near-interface Si dangling bond with three C back-bonds at Al2O3/4H-SiC(0001), 0.9 Å into the 4H-SiC from interface 1, the Si face, (0001), of 4H-SiC against Al2O3, total charge +1, reaction: Si-H → bare Si + H in a nearby bond | HISS (remark: one path at one site in one model; the end is hardly a minimum; the same calculation in HSE06 missed its lab check) | energy of the final state relative to the neutral passivated site alone and a hole at the valence edge of 4H-SiC 1.89 eV
amorphous mixed oxide of indium, gallium and zinc in the atomic proportions 1:1:4, In atom (bonded to 4 O; to 5 O without the defect; 2.61 Å from the defect) at an O vacancy holding two H (charge +2; as one H on metal and a hydroxyl; the missing O was bonded to 1 In, 1 Ga and 2 Zn; nearest metals Ga at 1.9 Å, Zn at 2.0 Å, In at 2.6 Å, Ga at 3.3 Å and Zn at 3.5 Å) | LAK on r²SCAN geometries (remark: such values missed their lab check, which had only other elements; a learned potential made the glass; the structure isn't a minimum in HSE06) | indium-115 quadrupolar coupling C_Q 297 MHz
single Ta atom adsorbed on a suspended 2H-WS2 monolayer | r²SCAN+rVV10+SOC (remark: such values missed their lab check) | double donor level (2+/1+) above Ev -0.91 eV | double donor level (2+/1+) below Ec 2.62 eV | vacuum-aligned ε(+2/+1) -6.63 eV
cubic NiSi2 (Fm-3m, #225), W on the Ni site | PBEsol on r²SCAN geometries (remark: not checked against measurements) | defect formation energy of dissolved W, chemical potentials fixed by bulk W and bulk Ni 2.20 eV
the gas-phase protolysis NbH3Cp2 + CH3OH → NbH2(CH3O)Cp2 + H2 | ωB97X-D3(BJ) | activation entropy ΔS‡ at 298 K and 1 bar for the singlet pathway from isolated reactants -164.4 J/(mol K) | vibrational zero-point component of Δ‡H on the singlet PES referenced to the separated reactants -4.3 kJ/mol
monoclinic ZrO2 (P21/c), Ru on Zr's site, charge -1, spin 1/2, about C1 symmetry, nucleus: Zr with 7 O at 2.05 to 2.27 Å, 3.17 Å from the atom with the most spin | r²SCAN on HSE06 geometries | Voronoi atomic spin population ρ 0.001 electrons
non-crystalline SiO2 with 4.1 F atoms per square nanometre, ligand transfer F* + SiHCl(CH3)2 → H* + SiFCl(CH3)2, which hands H to a top Si atom (originally bonded to 3 O and 1 F), cell area 1.45 nm² | rev-vdW-DF2//r²SCAN+rVV10 (remark: r2SCAN+rVV10 missed its lab check on barriers; one patch of a glass that a learned potential made; the surface is metastable, as it has a lower form) | ΔE‡ relative to the adsorbed state 1.75 eV | ETS relative to the separated reactants 1.35 eV | barrier for the reverse step, starting from the adsorbed products 1.69 eV | overall energy barrier, desorption included (largest energy rise from any state to any later state) 1.75 eV
otherwise H-covered Ge(110), band of the symmetric B-H stretch of BH2 bonded to Ge (one mode per cell) at the reacting site after the step BH3(g) → BH2* + H* (at two bonded surface atoms (bare Ge and bare Ge)), 1.4 nm² cell | rev-vdW-DF2 (remark: the product may have lower forms) | ω_harm 2515 cm^-1
reaction Rh(EtCp)(cod)* → Rh(cyclo[C(CHCH3)CHCHCHCH])(cod)* + H* on Rh(211) precovered with 11.2 H per nm², 1.78 nm² cell, cod: 1,5-cyclooctadiene | harmonic transition-state theory on r²SCAN+rVV10//rev-vdW-DF2 (remark: the same calculation in rev-vdW-DF2 missed its lab check on clean surfaces' barriers; an adsorbate's ring lies on the surface, and has nearly left its metal; the slab's lower magnetic state isn't used; may be too fast, as any rise to the separated fragments isn't counted) | log10 of the forward rate constant in s⁻¹ at 200 °C 7.0 | log10 of the forward rate constant in s⁻¹ at 300 °C 8.1 | log10 of the forward rate constant in s⁻¹ at 400 °C 8.8
MgO(100) with 2 F substituted for each O at 5.7 per nm², from the bare surface, recoil ejection of Mg from the surface, Mg pushed directly away from the surface along its normal, 1 Mg-O and 4 Mg-F bonds holding it, 0.16 Å beneath the uppermost atom, 1.41 nm² cell at 0 K | r²SCAN molecular dynamics (remark: not checked against measurements) | estimated final outward KE of ejected Mg following a recoil of 13.44 eV 0.48 eV | estimated final outward KE of ejected Mg following a recoil of 17.06 eV 4.37 eV
Si(100)-(2×1):OH,H (1 OH + 1 H per dimer, all OH on one side of the row), reaction O-H* + O-InMe2* → (O)2InMe* + CH4 (later ligand exchange; following O-H* + InMe3 → O-InMe2* + CH4; the grafted In is bonded to one O and one OH of the surface), simulation cell of area 1.18 nm² | rev-vdW-DF2//r²SCAN+rVV10 (remark: r2SCAN+rVV10 missed its lab check on barriers) | reaction barrier 1.09 eV | ΔE‡_rev (adsorbed products → TS) 1.26 eV
sinoite (Si2N2O), complex formed by Al on the Si site and Al on the Si site, charge -1, spin 1/2, about C1 symmetry, nucleus: O with 2 Si at 1.62 to 1.63 Å, 2.71 Å from the atom with the most spin | r²SCAN on HSE06 geometries | electric quadrupole interaction constant eQV_zz/h of O-17 -4.97 MHz | Voronoi atomic spin population ρ 0.028 electrons
adsorbate-free Ru(0001), Mo atom (bonded to 8 C, and to 4 Ru of the surface) of intact adsorbed Mo(C6H6)2, surface coverage 0.99 nm⁻² | r²SCAN ΔSCF on r²SCAN+rVV10 geometries (remark: not checked against measurements; partly dissociated, with a bond stretched by over 18%; at best metastable, as a reacted form is lower; less sure for a transition metal in a compound) | shift in Mo 3d5/2 core ionisation energy (binding energy plus adsorbate-free surface work function) relative to molybdenum attached to 12 C in Mo(C6H6)2 gas 0.58 eV | Mo 3d5/2 binding-energy shift excluding final-state relaxation, with the pre-adsorption surface work function added (reference: Mo bonded to 12 C in gas-phase Mo(C6H6)2) 3.46 eV | final-state (FS) term of the Mo 3d5/2 CLS (ref. Mo bound to 12 C in Mo(C6H6)2 gas, adsorbate-free surface WF added) -2.88 eV
amorphous mixed oxide of indium, gallium and zinc in the atomic proportions 5:1:3, In atom (with a share of the trapped electrons; neighbours O at 2.17, 2.20, 2.34, 2.41 and 2.56 Å; nearest metal In at 3.03 Å; 1.94 Å from the defect) at an O vacancy (charge 0; the missing O was bonded to 2 In, 1 Ga and 1 Zn; nearest metals In at 1.7 Å, In at 1.9 Å, Zn at 2.6 Å, Ga at 3.2 Å and Ga at 3.3 Å) | LAK ΔSCF on r²SCAN geometries (remark: not checked against measurements; a learned potential made the glass) | In 3d XPS binding energy shift vs. the mean over In atoms in the defect-free film -0.08 eV
Ge monovacancy in the vicinity of the Si0.75Ge0.25(110)/SiO2 interface with Si0.75Ge0.25 epitaxially strained to Si, z = 4.8 Å into Si0.75Ge0.25, with z = 0 at interface 1, site surrounded by 1 Ge and 3 Si nearest neighbours | hybrid DFT (HSE06) (remark: one site in one model) | total spin magnetic moment (q = -2) 0.00 Bohr magnetons | smallest Si-Si interatomic distance across the vacant site (charge state -2) 2.47 Å
NH3* → NH2* + H* on Ir(111) precovered with 1.9 CH2CHCH2/nm², A = 1.03 nm² | rev-vdW-DF2 | N-H bond length in the transition state (breaking bond) 1.64 Å | magnitude of the TS imaginary frequency with the slab atoms held fixed 793 cm^-1 | net atomic Bader charges summed over the adsorbate in the transition state -0.14 e | ZPVE correction to the forward barrier height -0.23 eV
interstitial Fe solute atom in hydrogenated amorphous silicon carbonitride SiCN:H (39% H), for q = +2, averaged over cells with only the lowest-energy site of each counted | DFT (r2SCAN) (remark: this method missed its lab check; the glass is a bond-switching model) | minimum interatomic distance to Fe 1.94 Å
amorphous ternary oxide containing gallium and zinc in a mole ratio of 5 to 1, O atom (neighbours Ga at 1.77 Å (which has 4 O), Ga at 1.90 Å (5 O); 3.57 Å from the defect) at an O vacancy holding one H (charge -1; as H on metal; the missing O was bonded to 3 Ga; nearest metals Ga at 1.6 Å, Ga at 2.1 Å, Ga at 2.2 Å, Zn at 3.2 Å and Ga at 3.6 Å) | HSE06 ΔSCF on r²SCAN geometries (remark: not checked against measurements; a learned potential made the glass; metals trap two of the electrons; without the cell's charged background, about 0.2 eV higher per unit of positive charge) | O 1s XPS binding energy shift vs. the mean over O atoms in the defect-free film -1.27 eV
V_As with 2 F added near the interface of Al2O3 on As-terminated GaAs(001), 0.7 Å beneath the top (001) surface of GaAs, As-terminated, in contact with Al2O3, interface 1 | hybrid DFT (HSE06) (remark: one site in one model; includes a wider rearrangement of the stack; the defect moves or rebonds away from this site; not checked against measurements) | defect passivation energy with a reservoir of F2 molecules and a mid-gap Fermi level in GaAs (negative for an exothermic reaction) -10.32 eV | passivation reaction energy (negative if exothermic) from 2 HF, releasing H2 (Fermi level at mid-gap of GaAs) -4.51 eV
orthorhombic ScSi (Cmcm, #63), complex formed by an interstitial N atom and a vacant Sc site | LAK + defect scattering theory (remark: not checked against measurements; probably only metastable against splitting into two defects; another form has nearly the same energy) | direction-averaged residual resistivity per atomic percent in the dilute limit 60.6 μΩ cm per at.%
hydroxylated α-Al2O3(0001), with 15.3 bridging OH per nm², reaction O-H* + O-AlH2(NEtMe2)* → (O)2AlH(NEtMe2)* + H2 (later ligand exchange; following O-H* + AlH3(NEtMe2) → O-AlH2(NEtMe2)* + H2; the grafted Al is bonded to one O and one OH of the surface), 1.37 nm² cell | rev-vdW-DF2//r²SCAN+rVV10 (remark: r2SCAN+rVV10 missed its lab check on barriers; the product probably has a lower form) | ΔE‡_rev (adsorbed products → TS) 1.00 eV
an As vacancy with added 2 F near the interface of Al2O3 on cation-terminated In0.5Ga0.5As(001), 2.0 Å into the In0.5Ga0.5As from interface 1, the upper cation-terminated (001) face of In0.5Ga0.5As against Al2O3 | DFT (r2SCAN) (remark: one site in one model; includes a wider rearrangement of the stack; not checked against measurements) | defect passivation energy with a reservoir of F2 molecules and a mid-gap Fermi level in In0.5Ga0.5As (negative for an exothermic reaction) -7.91 eV | passivation reaction energy (negative if exothermic) from 2 HF, releasing H2 (Fermi level at mid-gap of In0.5Ga0.5As) -2.28 eV
transition state for the gas-phase protolysis reaction MoH2(O)Cl2 + H2 → MoH3(O)Cl + HCl, along the singlet reaction coordinate | ωB97X-V | imaginary-mode wavenumber (magnitude) 718 cm^-1 | Mo–H bond length (additional bond between the reactants) 1.96 Å | MBO(Mo–H) for the additional bond between reactants 1 and 2 0.24 | Hirshfeld partial charge summed over the first reactant's atoms -0.07 e
p(2×2) asymmetric-dimer phase of clean Si0.5Ge0.5(100), surface Si atom (bonded to 3 Ge, and to O of the adsorbate; 4.4 Å below the adsorbate-free surface's top heavy atom) beside reacted O3 (split into 3 × O (on Si)), surface coverage 0.82 nm⁻² | PBEsol ΔSCF on r²SCAN+rVV10 geometries (remark: one random arrangement of the alloy; other products may be lower) | Si 2p3/2 BE (vs. E_vac of the adsorbate-free surface, one-point calibration to experiment) 105.07 eV | Si 2p3/2 relative binding energy (substrate line set to zero) 0.78 eV
HfO2 (amorphous, 6.7 surface OH per nm²), C atom (in C9H17N2Zr; bonded to 3 H and N; C-N 1.46 Å; one of 3 alike) of the adsorbed product of the step O-H* + ZrCp(NMe2)3 → O-Zr(C5H5)(NMe2)2* + HNMe2, surface coverage 0.84 nm⁻² | r²SCAN+rVV10 (remark: one small patch, and a learned potential made the glass; the product may have lower forms) | minimum C–H bond length 1.09 Å | length of the longest carbon–hydrogen bond 1.10 Å | vertical offset Δz from the highest non-H atom of the pre-adsorption surface -0.6 Å
the reaction HfNF2* → HfF2* + N* on Hf/N-terminated HfN(100) | harmonic transition-state theory on RPBE//rev-vdW-DF2 (remark: the saddle has no imaginary mode on a rigid slab; a much lower path may exist) | log10 of the forward rate constant in s⁻¹ at 200 °C -14.9 | log10 of the forward rate constant in s⁻¹ at 300 °C -10.0 | log10 of the forward rate constant in s⁻¹ at 400 °C -6.5 | common logarithm of the rate constant of the back reaction in s⁻¹ per site, at 300 °C and unit coverages 9.3
interstitial H near the HfSiO4/Si(001) interface, lower Si(001)/HfSiO4 interface 2, 7.9 Å into the Si, charge +1 bonded to 2 Si, charge -1 bonded to 1 Si | TASK (remark: one site in one model; shallow levels aren't counted) | charge state of lowest formation energy with EF at the silicon valence band edge 1 e | most stable charge state for a Fermi level at the Si conduction-band edge -1 e
HCOOH* + Br* → HCOO* + HBr* on Mo(111) | RPBE//rev-vdW-DF2 (remark: the path's real top is probably higher; only an estimate, as no saddle converged) | energy barrier measured from the isolated adsorbed reactants 1.47 eV
cubic AlN (F-43m, #216), Ti_Al at the (111) intrinsic stacking fault, in the q = +1 charge state | r²SCAN (VASP) | Bader charge of Ti at the site nearest the fault plane 2.0 e | minimum Ti–N separation for the site nearest the fault plane 1.912 Å | distance of the Ti atom from its nominal position when occupying the site nearest the fault plane 0.04 Å | Q_Bader(Ti), far from the fault 2.0 e | d_min(Ti–N) far from the fault 1.918 Å | distance of the Ti atom from its ideal site in the bulk-like region far from the fault 0.01 Å
amorphous In-Ga-Zn oxide (In:Ga:Zn = 10:1:1), In atom (bonded to 6 O at 2.13 to 2.23 Å), defect-free, quenched sample 6 | LAK on r²SCAN geometries (remark: such values missed their lab check, which had only other elements; a learned potential made the glass; the sign means little, as η is near 1) | indium-115 quadrupolar coupling C_Q 89 MHz
V_N–S pair near the SiO2/GaN heterointerface on the polar faces, 1.3 Å deep in GaN, interface 1, Ga-face (0001) GaN/SiO2 | HISS (remark: one site in one model; the defect moves or rebonds away from this site; the same calculation in HSE06 missed its lab check) | ε(+1/0) − E_VBM, GaN 3.63 eV
trigonal Ni2Al3 (P-3m1, #164), free-standing [2-1-10] nanowire (d = 0.46 nm), 5-atom Al3Ni2 repeat unit | DFT (r2SCAN) | density of states at the Fermi level 0.375 states/(eV atom)